At the transition-state theory on rev-vdW-DF2//r2SCAN+rVV10 level, the reaction Mo(CO)6 → Mo(CO)5* + CO on amorphous Ta2O5 with 4.7 OH/nm² (1.27 nm² surface unit cell, gas-phase pressure of 10 Pa) (remark: this method missed its lab check on sticking probabilities; one patch of a glass that a learned potential made; the slab has a lower form) shows a log10 of the net rate per site in s⁻¹, ignoring competing reactions (150 °C) of -9.0, a log10 of the net rate per site in s⁻¹, ignoring competing reactions (250 °C) of -7.3, a log10 of the net rate per site in s⁻¹, ignoring competing reactions (350 °C) of -6.2 and a log10 of the net rate per site in s⁻¹, ignoring competing reactions (450 °C) of -5.4. According to r2SCAN ΔSCF, an O atom (neighbours Ga at 1.92 Å (which has 5 O), In at 2.05 Å (5 O), In at 2.16 Å (6 O); 2.69 Å from the defect) at interstitial H (charge -1; as H on metal; nearest metals Zn at 1.5 Å, Ga at 2.1 Å, In at 2.6 Å, In at 3.2 Å and Ga at 3.5 Å) in non-crystalline In–Ga–Zn oxide with [In]:[Ga]:[Zn] = 2:1:1 (remark: not checked against measurements; a learned potential made the glass; usually not the lowest form at this charge; without the cell's charged background, about 0.2 eV higher per unit of positive charge) has a core-level O 1s binding-energy shift (relative to its element's mean in the defect-free film) of -0.36 eV. At the rev-vdW-DF2 level, the reaction RhCl2* + H* → RhCl* + HCl* on Rh(111) (remark: this method missed its lab check; only an estimate, as no saddle converged) shows an activation barrier from the separately adsorbed reactants of 1.76 eV. According to a collision-limit estimate on PBE0-D3(BJ), the gas-phase reaction SrEt2 → SrEt + Et (remark: not checked against measurements) has a log10 of an upper bound on the high-pressure rate constant in s⁻¹ (200 °C) of 1.1, a log10 of an upper bound on the high-pressure rate constant in s⁻¹ (300 °C) of 4.2 and a log10 of an upper bound on the high-pressure rate constant in s⁻¹ (400 °C) of 6.4. At the r2SCAN level, an O atom (bonded to 2 In and 1 Ga; 1.66 Å from the defect) at interstitial H (charge -1; as a hydroxyl; nearest metals Ga at 2.4 Å, In at 2.6 Å, In at 2.6 Å, In at 2.6 Å and In at 2.9 Å) in non-crystalline In–Ga–Zn oxide with [In]:[Ga]:[Zn] = 2:2:1 (remark: not checked against measurements; a learned potential made the glass; it may ionize in a larger cell; metals trap two of the electrons, and in HSE06 such forms are almost never as stable as charge +1; without the cell's charged background, about 0.2 eV higher per unit of positive charge; with the core hole its sign may differ) shows an initial-state O 1s binding-energy shift (relative to its element's mean in the defect-free film) of -0.33 eV and an initial-state O 1s binding-energy shift (relative to the same atom without the defect) of 0.08 eV. At the transition-state theory on r2SCAN+rVV10 level, the reaction [C4H12NSi]* + Mo(C6H6)2 → [C4H12NSi]Mo(C6H6)* + C6H6 at a full inhibitor layer of bis(dimethylamino)dimethylsilane (bound by SiMe2(NMe2)2 + H* → SiC4H12N* + C2H7N; 1.8 per nm²) on amorphous Al2O3 with 7.2 OH/nm² (1.11 nm² surface unit cell, gas-phase pressure of 10 Pa) (remark: not checked against measurements; from a constrained structure, not a true saddle; one patch of a glass that a learned potential made; the slab has a lower form; the true top may be higher; with estimated vibrations) shows a Arrhenius activation energy of the reaction from the adsorbed state (250 °C) of 2.36 eV, a log10 of the prefactor of the reaction from the adsorbed state in s⁻¹ (250 °C) of 13.5 and a log10 of the rate constant of the reaction from the adsorbed state in s⁻¹ (250 °C) of -9.2. At the ωB97M-V//ωB97X-D3(BJ) level, the gas-phase dissociative ionization e⁻ + B(OEt)2 → B(OEt)⁺ + OEt + 2 e⁻ (remark: not checked against measurements; a structure keeps a stray imaginary mode) shows a thermochemical threshold energy at 0 K of 12.23 eV. At the r2SCAN level, an O atom (bonded to 1 In and 3 Zn; 2.58 Å from the defect) at an O vacancy holding two H (charge 0; as two H on metals; the missing O was bonded to 4 In; nearest metals In at 2.1 Å, In at 2.2 Å, In at 2.2 Å, In at 2.3 Å and Zn at 3.5 Å) in amorphous In-Zn-O with In:Zn = 1:1 (remark: such values missed their lab check; a learned potential made the glass) shows a quadrupole coupling C_Q of ¹⁷O of -1.14 MHz and a field-gradient asymmetry η of 0.87. At the ωB97M-V//ωB97X-D3(BJ) level, the gas-phase DEA reaction GeCl3(OCH2CF3) + e⁻ → GeCl2(OCH2CF3) + Cl⁻ (remark: not checked against measurements) shows a thermochemical threshold energy at 0 K of 0.21 eV. According to r2SCAN ΔSCF on r2SCAN+rVV10 geometries, a C atom (in C6H6, which has no bond to the surface; bonded to H and 2 C; one of 6 alike) of reacted (benzene)(1,3-cyclohexadiene)ruthenium (split into C6H8Ru (on Mo and O) and C6H6 (with no bond to the surface)) on (110) surface of molybdenum with a 2×1 superstructure of oxygen in threefold hollows at half-monolayer coverage (coverage = 0.89/nm2) (remark: not checked against measurements; other products may be lower) has an initial-state part of the C 1s shift (relative to C bonded to H, 2 C and Ru in gaseous Ru(C6H6)(chd), 1.41, 1.42 and 2.21 Å from its heavy neighbours, after adding the adsorbate-free surface's work function) of 0.52 eV. According to r2SCAN on r2SCAN+rVV10 geometries, the reaction Si-N + HF → Si-F + H-N of one molecule with one Si-N bond in Si3N4 in non-crystalline form (single reaction site picked for a low TS: breaking bond 1.66 Å, first shell of attacked Si 4 N, first shell of leaving N 3 Si, angles to the bond at leaving atom 113° and 121°) (remark: barely checked against measurements; a learned potential made the glass; probably about 0.2 eV too low, to judge by coupled cluster on molecules; the attacked bond doesn't fully break) has a transition-state energy (relative to the free gas and the empty glass) of -0.13 eV and an activation barrier (from the molecule's lowest state beside the bond) of 0.30 eV. At the HSE06+rVV10 on r2SCAN+rVV10 geometries level, a single Rh atom on unsupported pristine trigonal-prismatic (1H) monolayer MoS2 at 4% equibiaxial tensile strain (relaxed adsorbed position, 81 atoms per periodic cell of the sheet) shows a highest filled level relative to the vacuum (on the atom's side) of -5.82 eV and a lowest empty level relative to the vacuum (on the atom's side) of -4.80 eV. According to PBEsol on HSE06 geometries, an interstitial Mo atom in monoclinic HfO2 (charge +1, spin 1/2, about C1 symmetry, nucleus: O with 1 Mo at 2.10 Å and 3 Hf at 2.10 to 2.18 Å, 2.1 Å from the atom with the most spin) has an isotropic ¹⁷O hyperfine coupling a of 0.33 MHz, an axial ¹⁷O hyperfine coupling b (A∥ = a + 2b) of -3.09 MHz, a quadrupole coupling eQVzz/h of ¹⁷O of -2.17 MHz and a net spin on the atom (in its Voronoi cell) of 0.027 electrons. At the a collision-limit estimate on ωB97M(2)//PBE0-D3(BJ) level, the gas-phase reaction Ag(iPrCp) → Ag + iPrCp (remark: not checked against measurements) shows a log10 of an upper bound on the high-pressure rate constant in s⁻¹ (200 °C) of 0.8, a log10 of an upper bound on the high-pressure rate constant in s⁻¹ (300 °C) of 3.6 and a log10 of an upper bound on the high-pressure rate constant in s⁻¹ (400 °C) of 5.5. At the r2SCAN+rVV10 level, adsorbed GaCl3 on unpassivated Ge(100) with a p(2×2) buckled-dimer reconstruction (molecularly adsorbed at 0.78 per nm²) shows a net Bader charge on the adsorbate of -0.55 e and a vacuum level shift on adsorption of 0.51 eV. According to r2SCAN+rVV10, a gain peak (mostly the antisymmetric stretch of H bonded to B and Si) in the infrared difference spectrum (after less before, reacting groups only, field normal to the surface, 20 cm-1 line width) of the step B2H6(g) → BH3* + BH3(g) (at the two atoms of one dimer (bare Si and bare Si)) on otherwise H-terminated Si(001)-2×1 (slab model with a cell area of 2.4 nm²) (remark: the product may have lower forms) has a harmonic wavenumber of 1258 cm-1.